Calculated properties

Calculations on CuSbS2 (C2/c) with r²SCAN shifted to the HSE06 gap yield a long-wavelength refractive index of 3.14, an ε_∞ of 9.86, a 589 nm refractive index of 4.11, a Δn(λ → ∞) of 0.432, a refractive-index anisotropy at 589 nm of 1.278 and a threshold energy for direct absorption of 1 per micrometer of 2.00 eV. Calculations on NpCoCaO6 (P-31c) with r²SCAN shifted to the HSE06 gap+SOC yield a long-wavelength refractive index of 2.24, an ε_∞ of 5.01, a 589 nm refractive index of 2.38, a Δn(λ → ∞) of 0.292, a refractive-index anisotropy at 589 nm of 0.358 and a threshold energy for direct absorption of 1 per micrometer of 2.52 eV. Calculations on C14H40N6O16 (P-1) with r²SCAN+rVV10 shifted to the HSE06 gap yield a long-wavelength refractive index of 1.56, an ε_∞ of 2.42, a 589 nm refractive index of 1.57, a Δn(λ → ∞) of 0.132, a refractive-index anisotropy at 589 nm of 0.141 and an Abbe no. of 62. With r²SCAN+rVV10 shifted to the HSE06 gap, we obtain for C11H17CdCl2N3 (P-1) a long-wavelength refractive index of 1.72, an ε_∞ of 2.97, a 589 nm refractive index of 1.76, a Δn(λ → ∞) of 0.224, a refractive-index anisotropy at 589 nm of 0.265 and an Abbe no. of 25. Calculations on Tl3In2Br5 (C2/m) with r²SCAN+rVV10 shifted to the HSE06 gap yield a long-wavelength refractive index of 2.31, an ε_∞ of 5.32, a 589 nm refractive index of 2.59, a Δn(λ → ∞) of 0.004, a refractive-index anisotropy at 589 nm of 0.018 and a threshold energy for direct absorption of 1 per micrometer of 2.15 eV. Calculations on VMn2O9 (P2_1) with r²SCAN+U+rVV10 shifted to the HSE06 gap yield a long-wavelength refractive index of 2.46, an ε_∞ of 6.06, a 589 nm refractive index of 3.04, a Δn(λ → ∞) of 0.120, a refractive-index anisotropy at 589 nm of 0.499 and a threshold energy for direct absorption of 1 per micrometer of 2.12 eV. With r²SCAN+rVV10 shifted to the HSE06 gap, we obtain for CuCeCaSe3 (Cmcm) a long-wavelength refractive index of 2.46, an ε_∞ of 6.03, a 589 nm refractive index of 2.59, a Δn(λ → ∞) of 0.056, a refractive-index anisotropy at 589 nm of 0.072 and a threshold energy for direct absorption of 1 per micrometer of 3.36 eV. Calculations on CrBiSe3 (P2_1/m) with r²SCAN+rVV10 shifted to the HSE06 gap yield a long-wavelength refractive index of 3.66, an ε_∞ of 13.4, a 589 nm refractive index of 4.03, a Δn(λ → ∞) of 0.508, a refractive-index anisotropy at 589 nm of 0.893 and a threshold energy for direct absorption of 1 per micrometer of 0.75 eV. Calculations on Fe2Cs3Br9 (P6_3/mmc) with r²SCAN+U+rVV10 shifted to the HSE06 gap yield a long-wavelength refractive index of 1.99, an ε_∞ of 3.96, a 589 nm refractive index of 2.16, a Δn(λ → ∞) of 0.009, a refractive-index anisotropy at 589 nm of 0.017 and a threshold energy for direct absorption of 1 per micrometer of 2.61 eV. With r²SCAN+rVV10 shifted to the HSE06 gap, we obtain for NaLaI4 (P2/m) a long-wavelength refractive index of 2.01, an ε_∞ of 4.02, a 589 nm refractive index of 2.09, a Δn(λ → ∞) of 0.069, a refractive-index anisotropy at 589 nm of 0.085 and an Abbe no. of 16. With r²SCAN shifted to the HSE06 gap+SOC, we obtain for KRb2Cs3I6 (C2/m) a long-wavelength refractive index of 1.71, an ε_∞ of 2.91, a 589 nm refractive index of 1.74, a Δn(λ → ∞) of 0.003, a refractive-index anisotropy at 589 nm of 0.004 and an Abbe no. of 26. With r²SCAN+U shifted to the HSE06 gap, we obtain for MgFe3O13P3 (P2_1/m) a long-wavelength refractive index of 1.82, an ε_∞ of 3.32, a 589 nm refractive index of 1.88, a Δn(λ → ∞) of 0.053, a refractive-index anisotropy at 589 nm of 0.065 and an Abbe no. of 19.